monoclinic hafnium(IV) oxide (P21/c), pair made of S on the O site and Ta on the Hf site, charge 0, spin 1/2, on the O site with 3 Hf at a mean 2.08 Å, about C1 symmetry, nucleus: S with 1 Ta at 2.32 Å, 2 Hf at 2.38 to 2.53 Å and 1 O at 2.66 Å, part of the defect, 2.32 Å from the atom with the most spin; r2SCAN on HSE06 geometries; spin density integrated over the atom's Voronoi cell 0.032 electrons